| compound | case | theory | remark | result |
|---|---|---|---|---|
| amorphous InGaZnO4 | Ga atom (bonded to 4 O at 1.83 to 1.86 Å) (the higher in coupling of 2 such), defect-free, quenched sample 1 | r2SCAN with semicore states | such values missed their lab check; a learned potential made the glass | C_Q(⁷¹Ga) 9.6 MHz |
| r-TiO₂ (rutile phase) | (111) film clamped to the lattice of MoO2, space group C2/c, the ideal rutile cell's axes a ≤ b, single domain at 0 K and fixed strain | r2SCAN+rVV10 with PBEsol's Born charges and ε∞ | this method missed its lab check; undoped rutile TiO2 comes out much too soft | effective dielectric constant perpendicular to the film plane over a ±1 MV/cm field range 106; P(1 MV/cm) − P(0) along the film normal 9.27 μC/cm²; out-of-plane energy storage density at 1 MV/cm 4.57 J/cm³ |
| bilayer of WSSe (Se-W-S from the bottom) on WSSe (S-W-Se from the bottom) in AbA BaB stacking | stacking order: bottom → top, anions: uppercase | LDA | not checked against measurements | vdW gap d_vdW (atomic plane to atomic plane) 3.087 angstrom; rigid-layer shear (C) mode frequency 19.6 cm⁻¹; layer-breathing phonon frequency with the layers treated as rigid 29.1 cm⁻¹ |
| gas-phase dissociative ionization e⁻ + SnMe2(OMe)2 → SnMe(OMe)2⁺ + CH3 + 2 e⁻ | - | r2SCAN-D4//ωB97X-D3(BJ) | not checked against measurements | thermochemical threshold Eth(0 K) 9.64 eV |
| reaction AlCpCl* → Al(Cp)* + Cl* on Al/Sc-terminated Al3Sc(111) | - | r2SCAN+rVV10//rev-vdW-DF2 | the same calculation in rev-vdW-DF2 missed its lab check | activation energy from the adsorbed reactant 0.15 eV |
| gaseous GeH2MeCl | name: chloro(methyl)germane | ωB97M-V//ωB97X-D3(BJ) | - | ΔE for cation relaxation from the neutral equilibrium structure -0.60 eV |
| Pbcn GeO₂ (100) slab model (α-PbO₂ prototype, 4 cation layers, no substrate) | indexed with a = 4.3 Å, b = 5.3 Å, c = 4.8 Å, no adsorbates | r2SCAN+rVV10 | not checked against measurements | eff. coordination no., cation layer 1 from the surface, avg. of both faces 4.8; eff. coordination no., cation layer 2 from the surface, avg. of both faces 5.9 |
| surface reaction Al(CH₃)ClI* → Al(CH₃)I* + Cl* on the Al-terminated γ-TiAl(110) surface | - | harmonic transition-state theory on optB88-vdW//rev-vdW-DF2 | the same calculation in rev-vdW-DF2 missed its lab check on barriers | 200 °C forward rate constant, log10(k/s⁻¹) 10.6; 300 °C forward rate constant, log10(k/s⁻¹) 11.0; 400 °C forward rate constant, log10(k/s⁻¹) 11.3; log10(k_rev/s⁻¹) at 300 °C, per site at unit coverages 12.2; base-10 logarithm of the reactive sticking coefficient at 300 °C 0.0 |